Calculated properties

Sc4In3N7 (No. 12), carbon replacing nitrogen (site 3 of 4), 1 in every 14 substituted / PBE / substitution energy 3.38 eV
ZnGeCSe (No. 160), bromine replacing selenium, 1 in every 7 substituted / PBE / substitution energy 0.37 eV
Ca2Sn (Pnma), Sr substituting for Ca (4-fold site), 1 in 16 / SCAN (remark: doubtful: it includes the strain energy of another functional's geometry) / substitution energy 0.21 eV
W3MoO12 (P4), V substituting for W (site 1 of 3), 1 in 6 / r2SCAN / substitution energy 2.11 eV
Fe3Al2Si3 (No. 2), arsenic replacing silicon (11-fold site), 1 in every 12 substituted / PET-OMat-S (machine-learned potential) / substitution energy 1.03 eV
InAlTe3 (No. 148), tin replacing aluminum, 1 in every 6 substituted / PBE+D3 (remark: doubtful: it includes the strain energy of another functional's geometry) / substitution energy 0.89 eV
GeSiCSn (P3m1), Sb substituting for Sn, 1 in 9 / PBE (remark: doubtful: it includes the strain energy of another functional's geometry) / substitution energy 1.18 eV
Sb6S2Se3Te4 (P1), As substituting for Te (site 4 of 4), 1 in 8 / PBE+D3(BJ) (remark: doubtful) / substitution energy 0.40 eV
A15 Mo3Si (No. 223), germanium replacing silicon, 1 in every 8 substituted / r2SCAN / substitution energy 0.67 eV
ZrTiN2 (R-3m), Hf substituting for Zr, 1 in 7 / SevenNet-l3i5 (machine-learned potential) / substitution energy -0.29 eV
MoSi4C5 (No. 156), antimony replacing silicon (site 4 of 4), 1 in every 16 substituted / rVV10 (remark: doubtful: it includes the strain energy of another functional's geometry) / substitution energy 3.32 eV
ordered Ge1.5Si1.5N4 (No. 166), antimony replacing silicon, 1 in every 6 substituted / PBEsol (remark: doubtful) / substitution energy 6.37 eV
Sc2GaN3 (No. 139), cadmium replacing gallium, 1 in every 5 substituted / MACE-MPA-0 (machine-learned potential) (remark: doubtful: this method may have relaxed the cell to another structure than the given one) / substitution energy 0.85 eV
tetragonal PdS, phosphorus replacing sulfur, 1 in every 16 substituted / PET-MAD-S 1.6 (machine-learned potential) / substitution energy 0.65 eV
CsCl-type MgAu, copper replacing gold, 1 in every 16 substituted / PBE (remark: doubtful) / substitution energy 1.00 eV
Ge7Si (P3m1), Bi substituting for Si, 1 in 4 / LDA (remark: doubtful) / substitution energy 0.97 eV
HfNbS4 (P-3m1), V substituting for Nb, 1 in 4 / PBE+D3(BJ) (remark: doubtful) / substitution energy 0.71 eV
Mg2SnGeO6 (R3), In substituting for Ge, 1 in 4 / PBEsol+D3 (remark: doubtful: it includes the strain energy of another functional's geometry) / substitution energy 2.70 eV
Si, substitutional antimony dopant, 1 in every 54 substituted / LDA (remark: doubtful: it includes the strain energy of another functional's geometry) / substitution energy 0.88 eV
ordered InSe0.5S0.5, antimony replacing selenium in a sheet, 1 in every 8 substituted / r2SCAN (remark: doubtful: it includes the strain energy of another functional's geometry) / substitution energy 2.24 eV
SnSi3Ge4 (P3m1), Bi substituting for Ge (site 2 of 4), 1 in 16 / LDA / substitution energy 1.19 eV
Li2TaNbO6 (R3), Mo substituting for Ta, 1 in 4 / rSCAN (remark: doubtful: it includes the strain energy of another functional's geometry) / substitution energy 4.19 eV
ordered Ge0.25Si0.75O2 (No. 81), aluminum replacing silicon (site 2 of 2), 1 in every 6 substituted / r2SCAN (remark: doubtful: it includes the strain energy of another functional's geometry) / substitution energy 2.74 eV
ordered Mg0.5Zn0.5O (No. 187), chlorine replacing oxygen (next to 3 Mg and 2 Zn), 1 in every 16 substituted / PBEsol / substitution energy 4.28 eV
spinel CdAl2O4 (No. 227), gallium replacing cadmium, 1 in every 8 substituted / LDA (remark: doubtful: it includes the strain energy of another functional's geometry) / substitution energy -0.26 eV
Sn3Si5 (P3m1), P substituting for Si (site 4 of 5), 1 in 20 / PBE (remark: doubtful: it includes the strain energy of another functional's geometry) / substitution energy -0.13 eV
Al (No. 139), substitutional germanium dopant, 1 in every 36 substituted / SevenNet-0 (machine-learned potential) / substitution energy 0.22 eV
Sb2Se3 (No. 62), iodine replacing selenium (2-fold site), 1 in every 24 substituted / PBE+D3(BJ) / substitution energy 0.31 eV
SnSiGe2 (P-4m2), C substituting for Ge, 1 in 16 / AM05 (remark: doubtful: it includes the strain energy of another functional's geometry) / substitution energy 1.86 eV
TaWS3Te (No. 156), antimony replacing tantalum, 1 in every 4 substituted / r2SCAN+D3(BJ) / substitution energy 4.54 eV
MgInAlO4 (No. 160), silicon replacing aluminum, 1 in every 4 substituted / r2SCAN / substitution energy 3.12 eV
B2 FeCo (Pm-3m), Al substituting for Fe, 1 in 16 / PET-OMat-S (machine-learned potential) / substitution energy -1.12 eV